hybrid DFT (HSE06) predicts that the In_Hf–Ta_Hf complex in m-hafnium oxide (ground-state structure at each charge state q) (remark: the supercell may bias an open shell's anisotropy; not checked against measurements) has a transition level above the valence band top at a hydrostatic volume change of -1.5% (0/-1) of 4.847 eV, a transition level above the valence band top at a hydrostatic volume change of +1.5% (0/-1) of 4.736 eV, a transition level above the valence band top at -2% biaxial strain in the (001) plane (0/-1) of 4.929 eV, a transition level above the valence band top at +2% biaxial strain in the (001) plane (0/-1) of 4.676 eV, a transition level above the valence band top at -1% strain under uniaxial stress along [100] (0/-1) of 4.836 eV and a transition level above the valence band top at +1% strain under uniaxial stress along [100] (0/-1) of 4.726 eV.